Computed values

| Formula | Case | Method | Remark | Effective activation Gibbs energy at 25 °C (maximum rise above the lowest preceding minimum, reactants included) [kJ/mol] |
|---|---|---|---|---|
| aqueous cleavage of the Si-O bond of Si(CH3)3-OSiH3 (a cluster model of a low-k organosilicate) by acetic acid | 1 M etchant, 3 more waters treated explicitly, direct channel with no intermediate adduct, distinct from the lowest-lying path found | ωB97M-V/SMD//B3LYP-D4 | this method missed its lab check | 117.8 |